{"compound": "gas-phase dissociative electron attachment e⁻ + AuMe3 → AuMe2⁻ + CH3", "method": "PBE0-D3(BJ)//ωB97X-D3(BJ)", "remark": "not checked against measurements", "0 K thermochemical threshold energy [eV]": -0.87}
{"compound": "gas-phase negative ion formation via e⁻ + CuF2 → CuF + F⁻", "method": "PBE0-D3(BJ)//ωB97X-D3(BJ)", "remark": "not checked against measurements", "0 K thermochemical threshold energy [eV]": 0.59}
{"compound": "gas-phase dissociative ionization e⁻ + GeCl2(NCMe) → GeCl(NCMe)⁺ + Cl + 2 e⁻", "system": "NCMe: acetonitrile", "method": "r2SCAN-D4//ωB97X-D3(BJ)", "remark": "not checked against measurements", "0 K thermochemical threshold energy [eV]": 10.11}
{"compound": "NH2⁻ formation from gaseous GeH(NH2)2 by electron-induced ion-pair dissociation, leaving GeH(NH2)⁺", "method": "PBE0-D3(BJ)//ωB97X-D3(BJ)", "remark": "not checked against measurements", "0 K thermochemical threshold energy [eV]": 9.98}